Simulation summary

RPBE//rev-vdW-DF2 gives the reaction CH3CC* → CH2CC* + H* on Al-terminated θ-CuAl2(001) (remark: the surface itself rearranges) an activation barrier from the adsorbed reactant of 1.13 eV.